| Formula | Symmetry | Functional | Average volume per atom [Å³ per atom] |
|---|---|---|---|
| Cl5Cs4Tl | I4 | GGA-PBEsol | 39.2 |